| formula | symmetry | functional | remark | result |
|---|---|---|---|---|
| CsMgAs | P213 | HSE06 | - | computed direct gap E_g^dir 1.79 eV |
| trigonal Na₂UF₆ | P3̄1m | r2SCAN+U | the magnetic order is undecided | net spin moment 0.22 μ_B/atom |